{"formula": "HfO2", "sg": "#29", "case": "H–H complex (H_{i}–H_{i}), charge +1, spin 1/2, about C1 symmetry, nucleus: Hf with 7 O at 2.13 to 2.21 Å and 1 H at 2.45 Å, 2.59 Å from the atom with the most spin", "xc": "DD-PBE0 on HSE06 geometries", "remark": "hardly checked against measurements for such a metal; this charge is never the stable one; the electron may be partly the host's own; the orbital term is left out, and may be large; the isotropic part lacks core polarization", "A_iso(¹⁷⁷Hf) [MHz]": 0.27, "¹⁷⁷Hf anisotropic hyperfine parameter b (A∥ = a + 2b) [MHz]": 10.6}